First-principles data

Sn<sub>3</sub>(PO<sub>4</sub>)<sub>2</sub> (space group P2<sub>1</sub>/c) by r²SCAN -> total magnetic moment per atom 0.00 μB per atom
Hf3BN2 (space group Immm) by the Boltzmann equation for a metal (on r2SCAN's electron-phonon coupling, with PBEsol's spin-orbit correction) -> electron λ<sub>mfp</sub> (300 K, r2SCAN, any SOC correction applied) 9.1 nm, ρ<sub>ph</sub>(300 K) 16.59 micro-ohm cm, 300 K resistivity of 8-nm-wide square nanowires from r2SCAN, corrected for spin-orbit interaction where applicable 22.1 micro-ohm cm, Drude relaxation time at 300 K (r2SCAN, with any spin-orbit correction) 10.7 fs, resistivity along the most resistive direction divided by that along the least resistive (r²SCAN, any spin-orbit correction included) 1.43, ρ<sub>ph</sub>(300 K) along the best-conducting direction (r2SCAN, SOC-corrected where applicable) 13.89 micro-ohm cm
BaPd<sub>2</sub>S<sub>4</sub> (0 0 1) surface (space group P2<sub>1</sub>/m) by r²SCAN (remark: perhaps lowered by a distortion) -> E<sub>surf</sub> 0.33 J m⁻²
monazite-type SrSeO<sub>4</sub> by HSE -> κ<sub>ph</sub> at 300 K along the most thermally conductive direction, from the BTE at the HSE06 level 1.46 W/(m K)
Hf3SiO8 (space group P-43m) by HSE -> calculated band gap 6.04 eV
LiCuIn<sub>2</sub>Te<sub>4</sub> (space group I-4) by HSE06+D3 -> total magnetic moment per atom 0.00 μB per atom
MoSb<sub>14</sub>O<sub>24</sub> (space group P1) by r2SCANh -> electronic part of the relative permittivity (ε<sub>el</sub>) 3.87, frequency of the lowest Γ-point optical mode 26 cm⁻¹, maximum zone-center phonon frequency with LO-TO splitting 981 cm⁻¹
CuGa<sub>3</sub>As<sub>2</sub>Te<sub>2</sub> (space group C2), temperature: 300 by r²SCAN -> highest principal lattice thermal conductivity (LTC) at 300 K from an r2SCAN phonon BTE calculation 12.43 W/(m K), isotopically pure average lattice thermal conductivity at 300 K (r2SCAN, BTE) 11.94 W/(m K), τ<sub>4ph</sub>⁻¹/τ<sub>tot</sub>⁻¹ for heat-carrying modes (r2SCAN-BTE, T = 300 K) 9.2 %, κ-weighted median phonon MFP (r2SCAN, BTE, 300 K) 138.0 nm, phononic thermal conductivity κ<sub>ph</sub> parallel to the crystallographic a axis at 300 K from the BTE at the r2SCAN level 12.43 W/(m K), lattice contribution to the thermal conductivity along b at 300 K (Boltzmann transport, r2SCAN meta-GGA) 11.63 W/(m K)
Ca<sub>3</sub>AlAs<sub>3</sub> (1 0 0) surface (space group Pnma) by r²SCAN -> ionization potential 3.53 eV
InSn<sub>2</sub>Te<sub>3</sub> (space group P-3m1) by HSE06, intrinsic part, bands filled at 300 K -> spin Hall conductivity (HSE06) 44 ħ/e S/cm, unconventional spin Hall conductivity (HSE06, spin polarisation along the spin flow) 12 ħ/e S/cm
CaPtO<sub>3</sub> (space group Cmcm) by HSE -> calculated band gap 3.10 eV
SnTeS (space group P21/c) by r2SCAN+rVV10 -> mean atomic volume 32.7 Å³/atom
ScGaO3 (space group C2/m) by r²SCAN -> highest hole effective mass in any crystal direction 10 m0, separation ΔE between the top valence band and the next lower band at the hole band edge 0.28 eV, closest approach in energy of the top valence band to the next lower band around the VBM 0.22 eV, magnitude of the exchange splitting of the valence band edge 0.00 eV
Nb2RuB2 (space group P4/mnc), compare: mixture by RPBE against the same mixture relaxed again -> RPBE energy relative to the mixture of competing phases 32 meV/atom
AgCuHgSnTe<sub>4</sub> (space group I-4) by r²SCAN -> mass density 6.48 g/cm^3, energy above the convex hull of competing phases -2 meV/atom, E<sub>coh</sub> 2.63 eV atom⁻¹
natisite-type Na<sub>2</sub>TiGeO<sub>5</sub> (1 0 1) surface by r²SCAN (remark: may be polar) -> E<sub>surf</sub> 1.21 J m⁻²
Ca<sub>4</sub>Rh<sub>3</sub>C<sub>5</sub> (space group C2/m) by r2SCAN, from the optical spectrum -> plasma frequency of the conduction electrons 2.23 eV
ScRu<sub>4</sub>Ga<sub>3</sub> (1 1 2) surface (space group Pmmm) by r²SCAN -> E<sub>surf</sub> 1.91 J m⁻²
Zr<sub>4</sub>Rh<sub>7</sub>Ge<sub>6</sub> (space group Im-3m) by r²SCAN -> compression modulus 188 GPa
Ba<sub>3</sub>Nb<sub>2</sub>O<sub>7</sub> (space group I4/mmm) by r²SCAN -> compression modulus 142 GPa
Ge<sub>3</sub>P<sub>4</sub> (space group P-43m) by harmonic phonons in HSE06 (as a correction to r2SCAN's) -> mean phonon wavenumber at the HSE06 level 247 cm⁻¹, harmonic ZPVE at the HSE06 level 45.9 meV/atom, lowest phonon frequency at cell-doubling wavevectors (HSE06, negative if imaginary) 58 cm⁻¹, upper limit of the phonon spectrum calculated with HSE06 402 cm⁻¹, HSE06 rms displacement of Ge along one axis at 0 K 0.0408 Å, average force constant of germanium (HSE06) 209 N/m
MgZn4Te5 (space group I-4), temperature: 300, mass of: Mg, mass: 65.4 by Boltzmann equation in r2SCAN+rVV10, with Mg's mass set to 65.4 -> κ<sub>l</sub>,avg (300 K, BTE, r2SCAN, mass of one element modified) 13.35 W/(m K), maximum directional κ<sub>L</sub> at 300 K from the r2SCAN phonon Boltzmann transport equation with one element's mass modified 13.42 W/(m K), r2SCAN BTE phonon thermal conductivity κ<sub>ph</sub> in the direction of poorest heat conduction at 300 K, with one element assigned a different mass 13.20 W/(m K), r2SCAN-BTE phonon thermal conductivity anisotropy factor (highest/lowest direction) at 300 K after changing the atomic mass of one element 1.02, isotopically pure average lattice thermal conductivity at 300 K (r2SCAN, BTE, one element's mass changed) 13.72 W/(m K), mean relative phonon linewidth at 300 K (BTE, r2SCAN, one element's mass changed) 1.08 %
NiVF<sub>6</sub> (space group R-3) by r2SCAN+U, Reuss's bound at 300 K -> K<sub>R</sub> (300 K, r2SCAN+U) 22.6 GPa
Nb<sub>6</sub>Fe<sub>7</sub> μ phase by Meep, on r2SCAN -> wire grid polarizer contrast ratio at 193 nm 14.3 dB, wire-grid transmission for the passed polarisation at 193 nm 32 %